DFT results

Q: What does PET-OMat-S (machine-learned potential) give for WAs2 (Cmc21)?
A: The shear modulus (Hill average) is 92.82 GPa, the Young's modulus (Hill average) is 229.7 GPa, the Poisson's ratio (Hill average) is 0.237, the longitudinal speed of sound in a polycrystal is 5.043 km/s, the transverse speed of sound in a polycrystal is 2.959 km/s and the elastic Debye temperature is 376.7 K.

Q: What does PET-OMat-S (machine-learned potential) give for Co2AgCu4 (R3m)?
A: The shear modulus (Hill average) is 48.20 GPa, the Young's modulus (Hill average) is 129.9 GPa, the elastic constant C11 is 237.8 GPa, the elastic constant C12 is 119.7 GPa, the elastic constant C13 is 83.91 GPa and the elastic constant C33 is 232.9 GPa.

Q: What does MACE-MPA-0 (machine-learned potential) give for TaTiW2 (No. 216)?
A: The shear modulus (Hill average) is 69.93 GPa, the Young's modulus (Hill average) is 190.3 GPa, the elastic constant C11 is 358.5 GPa, the elastic constant C12 is 163.3 GPa, the elastic constant C44 is 55.80 GPa and the Poisson's ratio (Hill average) is 0.361.

Q: What does PET-MAD-S 1.6+D3(BJ) (machine-learned potential) give for MgMoO4 (magnesium molybdate) (No. 15)?
A: The shear modulus (Hill average) is 43.62 GPa, the Young's modulus (Hill average) is 104.3 GPa and the Poisson's ratio (Hill average) is 0.196.

Task: estimate the PET-OMAD-S (machine-learned potential) result for Mg2Cd4SeS4Te (Cm).
Answer: shear modulus (Hill average) 15.03 GPa, Young's modulus (Hill average) 41.16 GPa, highest zone-centre vibration of the computed cell 350.7 cm⁻¹, energy of mixing from Mg2Cd4Se5Te and Mg2Cd4S5Te in the Cm structure 0.893 meV/atom, Poisson's ratio (Hill average) 0.369 and longitudinal speed of sound in a polycrystal 4.044 km/s

Task: estimate the PET-OMAD-S (machine-learned potential) result for AlAs4In5P2 (No. 1).
Answer: shear modulus (Hill average) 27.47 GPa, Young's modulus (Hill average) 71.26 GPa, highest zone-centre vibration of the computed cell 383.1 cm⁻¹, energy of mixing from In5AlAs6 and In5AlP6 in the R3 structure 2.666 meV/atom, Poisson's ratio (Hill average) 0.297 and Vickers hardness (empirical estimate) 4.148 GPa

Task: estimate the PET-OMat-S (machine-learned potential) result for Co6FeGa5 (No. 65).
Answer: shear modulus (Hill average) 67.37 GPa, Young's modulus (Hill average) 178.6 GPa, Poisson's ratio (Hill average) 0.325, longitudinal speed of sound in a polycrystal 5.430 km/s, transverse speed of sound in a polycrystal 2.763 km/s and elastic Debye temperature 403.9 K

Q: What does SevenNet-0 (machine-learned potential) give for AsBaIn (No. 62)?
A: The shear modulus (Hill average) is 10.98 GPa, the Young's modulus (Hill average) is 29.07 GPa, the highest zone-centre vibration of the computed cell is 139.5 cm⁻¹, the Poisson's ratio (Hill average) is 0.324, the longitudinal speed of sound in a polycrystal is 2.790 km/s and the transverse speed of sound in a polycrystal is 1.423 km/s.

Q: What does EAM (force field) give for Ag3CuTi4Zr4 (No. 107) (remark: doubtful: it relaxed to a cell whose proportions differ from the given one's by over 8%)?
A: The shear modulus (Hill average) is 27.49 GPa, the Young's modulus (Hill average) is 76.48 GPa, the highest zone-centre vibration of the computed cell is 268.0 cm⁻¹, the Poisson's ratio (Hill average) is 0.391, the longitudinal speed of sound in a polycrystal is 4.701 km/s and the transverse speed of sound in a polycrystal is 1.989 km/s.

Q: What does rVV10 give for Bi2Se3 (bismuth selenide) (No. 8)?
A: The shear modulus (Hill average) is 17.67 GPa, the Young's modulus (Hill average) is 45.68 GPa and the Poisson's ratio (Hill average) is 0.293.
When Bi2Se3 (R-3m) is measured, the Young's modulus is 58.6 GPa (thin film on sapphire, approximate value).

Task: estimate the Hartree-Fock result for Mg2C3 (magnesium sesquicarbide) (No. 58).
Answer: shear modulus (Hill average) 59.18 GPa, Young's modulus (Hill average) 146.8 GPa, Poisson's ratio (Hill average) 0.240, longitudinal speed of sound in a polycrystal 8.935 km/s, transverse speed of sound in a polycrystal 5.225 km/s and elastic Debye temperature 734.2 K

Task: estimate the PET-OMat-S (machine-learned potential) result for PtCdAg3 (Cm).
Answer: shear modulus (Hill average) 27.58 GPa, Young's modulus (Hill average) 76.03 GPa, highest zone-centre vibration of the computed cell 151.3 cm⁻¹, energy of mixing from PtAg4 and PtCd4 in the I4/m structure -43.97 meV/atom, Poisson's ratio (Hill average) 0.378 and longitudinal speed of sound in a polycrystal 3.457 km/s

Task: estimate the MACE-MPA-0 (machine-learned potential) result for La4Y3AlO12 (P-1).
Answer: shear modulus (Hill average) 60.08 GPa, Young's modulus (Hill average) 157.3 GPa, highest zone-centre vibration of the computed cell 621.2 cm⁻¹, energy of mixing from LaYO3 and LaAlO3 in the Pnma structure 60.21 meV/atom, Poisson's ratio (Hill average) 0.309 and longitudinal speed of sound in a polycrystal 6.041 km/s

Task: estimate the MACE-MPA-0 (machine-learned potential) result for MnMoTa2 (No. 123).
Answer: shear modulus (Hill average) 98.02 GPa, Young's modulus (Hill average) 263.5 GPa, elastic constant C11 478.8 GPa, elastic constant C12 180.4 GPa, elastic constant C13 187.7 GPa and elastic constant C33 462.1 GPa

Task: estimate the PET-MAD-S 1.6+D3(BJ) (machine-learned potential) result for As2GaIn5Sb4 (No. 5).
Answer: shear modulus (Hill average) 23.17 GPa, Young's modulus (Hill average) 60.06 GPa, Poisson's ratio (Hill average) 0.296, Vickers hardness (empirical estimate) 3.499 GPa, longitudinal speed of sound in a polycrystal 3.742 km/s and transverse speed of sound in a polycrystal 2.014 km/s

Q: What does PET-OMat-S (machine-learned potential) give for Ta3Nb3Mo2 (R-3m)?
A: The shear modulus (Hill average) is 34.03 GPa, the Young's modulus (Hill average) is 96.53 GPa, the highest zone-centre vibration of the computed cell is 221.3 cm⁻¹, the energy of mixing from Ta3Mo5 and Ta3Nb5 in the Im-3m structure is 17.28 meV/atom, the Poisson's ratio (Hill average) is 0.418 and the longitudinal speed of sound in a polycrystal is 4.500 km/s.

Q: What does MACE-MPA-0 (machine-learned potential) give for LiRbSTeZn (No. 20)?
A: The shear modulus (Hill average) is 7.76 GPa, the Young's modulus (Hill average) is 20.76 GPa, the highest zone-centre vibration of the computed cell is 378.9 cm⁻¹, the energy of mixing from RbLiZnTe2 and RbLiZnS2 in the I-4m2 structure is 16.70 meV/atom, the Poisson's ratio (Hill average) is 0.338 and the longitudinal speed of sound in a polycrystal is 2.873 km/s.

Q: What does PET-OMAD-S+D3(BJ) (machine-learned potential) give for Al2Se2Te (No. 109)?
A: The shear modulus (Hill average) is 18.67 GPa, the Young's modulus (Hill average) is 45.36 GPa, the elastic constant C11 is 61.21 GPa, the elastic constant C12 is 6.81 GPa, the elastic constant C13 is 16.79 GPa and the elastic constant C33 is 37.62 GPa.

Q: What does MACE-MPA-0 (machine-learned potential) give for CuPd4O8 (R3m)?
A: The shear modulus (Hill average) is 9.11 GPa, the Young's modulus (Hill average) is 26.57 GPa, the highest zone-centre vibration of the computed cell is 511.4 cm⁻¹, the energy of mixing from Cu5O8 and Pd5O8 in the F-43m structure is -1.192 meV/atom, the Poisson's ratio (Hill average) is 0.458 and the longitudinal speed of sound in a polycrystal is 4.393 km/s.

Task: estimate the PBEsol result for FrNa2P (Pmmn).
Answer: shear modulus (Hill average) 8.27 GPa, Young's modulus (Hill average) 21.18 GPa, Poisson's ratio (Hill average) 0.281, longitudinal speed of sound in a polycrystal 2.626 km/s, transverse speed of sound in a polycrystal 1.450 km/s and elastic Debye temperature 152.0 K

Task: estimate the MACE-MPA-0 (machine-learned potential) result for Cu2GeNi2SiZn4 (No. 10).
Answer: shear modulus (Hill average) 45.77 GPa, Young's modulus (Hill average) 120.8 GPa, highest zone-centre vibration of the computed cell 330.8 cm⁻¹, energy of mixing from CuNiZn2Ge and CuNiZn2Si in the P2/m structure -3.837 meV/atom, Poisson's ratio (Hill average) 0.319 and longitudinal speed of sound in a polycrystal 4.927 km/s

Task: estimate the GFN1-xTB (tight binding) result for GaAl7P7As (Cm).
Answer: shear modulus (Hill average) 36.92 GPa, Young's modulus (Hill average) 94.00 GPa, Poisson's ratio (Hill average) 0.273 and Vickers hardness (empirical estimate) 5.576 GPa

Q: What does SevenNet-l3i5+D3(BJ) (machine-learned potential) give for Al3N8Sc4Y (No. 160)?
A: The shear modulus (Hill average) is 116.1 GPa, the Young's modulus (Hill average) is 294.2 GPa, the elastic constant C11 is 359.9 GPa, the elastic constant C12 is 147.5 GPa, the elastic constant C13 is 108.7 GPa and the elastic constant C33 is 448.1 GPa.

Q: What does Stillinger-Weber (force field) give for Cd4SSe2Te (No. 8)?
A: The shear modulus (Hill average) is 29.09 GPa, the Young's modulus (Hill average) is 73.51 GPa, the highest zone-centre vibration of the computed cell is 347.7 cm⁻¹, the energy of mixing from Cd4Se3Te and Cd4S3Te in the Cm structure is 3.065 meV/atom, the Poisson's ratio (Hill average) is 0.264 and the longitudinal speed of sound in a polycrystal is 4.020 km/s.

Q: What does MACE-MPA-0 (machine-learned potential) give for Zr3TiGe2 (Fmm2)?
A: The shear modulus (Hill average) is 67.50 GPa, the Young's modulus (Hill average) is 168.7 GPa, the highest zone-centre vibration of the computed cell is 201.4 cm⁻¹, the energy of mixing from Zr2Ge and Ti2Ge in the I4/mcm structure is 33.68 meV/atom, the Poisson's ratio (Hill average) is 0.250 and the longitudinal speed of sound in a polycrystal is 5.483 km/s.

Task: estimate the EAM (force field) result for Co2CuNi (No. 160).
Answer: shear modulus (Hill average) 67.73 GPa, Young's modulus (Hill average) 177.9 GPa, elastic constant C11 277.8 GPa, elastic constant C12 114.2 GPa, elastic constant C13 88.61 GPa and elastic constant C33 293.0 GPa

Task: estimate the PBEsol result for LiO4RbW (No. 82).
Answer: shear modulus (Hill average) 10.74 GPa, Young's modulus (Hill average) 27.50 GPa, elastic constant C11 49.04 GPa, elastic constant C12 12.87 GPa and elastic constant C13 13.25 GPa

Task: estimate the MACE-MPA-0 (machine-learned potential) result for Au3Bi2Cd5Pd8 (No. 8).
Answer: shear modulus (Hill average) 18.15 GPa, Young's modulus (Hill average) 51.25 GPa, highest zone-centre vibration of the computed cell 148.7 cm⁻¹, energy of mixing from Pd4Au4Bi and Pd4Cd4Bi in the I4/mmm structure -38.39 meV/atom, Poisson's ratio (Hill average) 0.412 and longitudinal speed of sound in a polycrystal 3.160 km/s

Task: estimate the MACE-MPA-0 (machine-learned potential) result for Ba2La4O9Sr (No. 146).
Answer: shear modulus (Hill average) 28.82 GPa, Young's modulus (Hill average) 77.76 GPa, elastic constant C11 140.7 GPa, elastic constant C12 75.58 GPa, elastic constant C13 47.36 GPa and elastic constant C33 152.2 GPa

Task: estimate the PET-OMat-S+D3(BJ) (machine-learned potential) result for ZrW2O8 (P-3m1) (remark: doubtful: the cell is unstable against strain in DFT).
Answer: shear modulus (Hill average) 7.47 GPa, Young's modulus (Hill average) 21.03 GPa, elastic constant C11 96.44 GPa, elastic constant C12 64.92 GPa, elastic constant C13 25.27 GPa and elastic constant C33 25.61 GPa

Q: What does PET-OMAD-S (machine-learned potential) give for LaCuGa (P-62m)?
A: The shear modulus (Hill average) is 40.57 GPa, the Young's modulus (Hill average) is 103.2 GPa, the elastic constant C11 is 123.3 GPa, the elastic constant C12 is 31.46 GPa, the elastic constant C13 is 58.44 GPa and the elastic constant C33 is 144.4 GPa.

Q: What does MACE-MPA-0 (machine-learned potential) give for Li4NbS8TaV2 (No. 44)?
A: The shear modulus (Hill average) is 41.86 GPa, the Young's modulus (Hill average) is 103.0 GPa, the highest zone-centre vibration of the computed cell is 361.8 cm⁻¹, the energy of mixing from Li2NbVS4 and Li2TaVS4 in the P-6m2 structure is 0.090 meV/atom, the Poisson's ratio (Hill average) is 0.231 and the longitudinal speed of sound in a polycrystal is 5.228 km/s.